We ran HISS on O-deficient site (V_O) with added F close to the a-HfO<sub>2</sub>/a-In<sub>3</sub>GaZn<sub>2</sub>O<sub>8</sub> interface (0.1 Å into the amorphous HfO2 from interface 1) (remark: one site in one model; a lower structure may be missing; not checked against measurements) and found that its passivation reaction energy referenced to F<sub>2</sub> molecules, with the Fermi level at mid-gap of amorphous In<sub>3</sub>GaZn<sub>2</sub>O<sub>8</sub> (negative = exothermic) is -2.68 eV and its defect passivation energy using HF precursor, 1/2 H<sub>2</sub> released, mid-gap Fermi level of amorphous In<sub>3</sub>GaZn<sub>2</sub>O<sub>8</sub> (negative = energy released) is 0.36 eV. When O-deficient site (V_O) with added F close to the a-Al<sub>2</sub>O<sub>3</sub>/a-InGaZnO<sub>4</sub> interface (2.4 Å into the amorphous InGaZnO4 from interface 1) is calculated with HISS (remark: one site in one model; a nearby site is lower; a lower state of another sort isn't counted; a lower structure may be missing; not checked against measurements), the passivation reaction energy referenced to F<sub>2</sub> molecules, with the Fermi level at mid-gap of amorphous InGaZnO<sub>4</sub> (negative = exothermic) is -3.77 eV and the defect passivation energy using HF precursor, 1/2 H<sub>2</sub> released, mid-gap Fermi level of amorphous InGaZnO<sub>4</sub> (negative = energy released) is -0.73 eV. We ran HSE06 on an O vacancy with added 2 F near the interface of amorphous Al2O3 on amorphous In3GaZn2O8 (0.6 Å into the amorphous In3GaZn2O8 from interface 2) (remark: one site in one model; a lower structure may be missing; not checked against measurements) and found that its passivation reaction energy referenced to F<sub>2</sub> molecules, with the Fermi level at mid-gap of amorphous In<sub>3</sub>GaZn<sub>2</sub>O<sub>8</sub> (negative = exothermic) is -5.79 eV and its energy of the passivation reaction with 2 HF that releases H<sub>2</sub> (negative = exothermic), E<sub>F</sub> at midgap of amorphous In<sub>3</sub>GaZn<sub>2</sub>O<sub>8</sub> is 0.02 eV. We ran HSE06 on a Si dangling bond (backed by three O) with added F near the interface of SiO2 on Si(001) (model 4) (3.3 Å into the amorphous SiO2 from interface 1) (remark: one site in one model; its depth differs with its charge; the site was built around H, so may be tight; a lower structure may be missing; not checked against measurements) and found that its E(products) − E(reactants) for passivation by atom exchange with molecular F<sub>2</sub>, with ε<sub>F</sub> at silicon midgap is -5.87 eV and its defect passivation energy with HF as the reactant and 1/2 H<sub>2</sub> as the byproduct (Fermi energy at the center of the silicon bandgap, negative if exothermic) is -2.96 eV. We ran HSE06 on O-deficient site (V_O) with added F close to the a-HfO<sub>2</sub>/a-InGaZn<sub>4</sub>O<sub>7</sub> interface (0.6 Å into the amorphous InGaZn4O7 from interface 1) (remark: one site in one model; a nearby site is lower; a lower state of another sort isn't counted; includes a wider rearrangement of the stack; a lower structure may be missing; not checked against measurements) and found that its passivation reaction energy referenced to F<sub>2</sub> molecules, with the Fermi level at mid-gap of amorphous InGaZn<sub>4</sub>O<sub>7</sub> (negative = exothermic) is -3.12 eV and its defect passivation energy using HF precursor, 1/2 H<sub>2</sub> released, mid-gap Fermi level of amorphous InGaZn<sub>4</sub>O<sub>7</sub> (negative = energy released) is -0.22 eV. We ran r2SCAN on near-interface W_Ga with added F in a-SiO<sub>2</sub>/a-InGaZnO<sub>4</sub> (model 2) (6.8 Å into the amorphous InGaZnO4 from interface 1) (remark: one site in one model; includes a wider rearrangement of the stack; not checked against measurements) and found that its passivation reaction energy referenced to F<sub>2</sub> molecules, with the Fermi level at mid-gap of amorphous InGaZnO<sub>4</sub> (negative = exothermic) is -2.55 eV and its defect passivation energy using HF precursor, 1/2 H<sub>2</sub> released, mid-gap Fermi level of amorphous InGaZnO<sub>4</sub> (negative = energy released) is 0.27 eV. We ran HISS on an O vacancy with added 2 F near the interface of amorphous HfO2 on amorphous In2O3 (1.3 Å into the amorphous In2O3 from interface 1) (remark: one site in one model; a nearby site is lower; a lower state of another sort isn't counted; a lower structure may be missing; not checked against measurements) and found that its passivation reaction energy referenced to F<sub>2</sub> molecules, with the Fermi level at mid-gap of amorphous In<sub>2</sub>O<sub>3</sub> (negative = exothermic) is -4.54 eV and its energy of the passivation reaction with 2 HF that releases H<sub>2</sub> (negative = exothermic), E<sub>F</sub> at midgap of amorphous In<sub>2</sub>O<sub>3</sub> is 1.55 eV.